First-principles data

Formula; Case; Functional; Remark; Mean absolute ¹¹⁵In quadrupolar coupling constant C_Q over all sites [MHz]; Average magnitude of C_Q(¹¹⁵In) for the 25 In atoms bonded to 5 O [MHz]; Average magnitude of C_Q(¹¹⁵In) for the 27 In atoms bonded to 6 O [MHz]
amorphous InGaO_x (In/Ga = 3/1); 54 In atoms, melt-quench model no. 6, without defects; DFT-r2SCAN; "such values missed their lab check, which had only other elements; a learned potential made the glass"; 203; 236; 167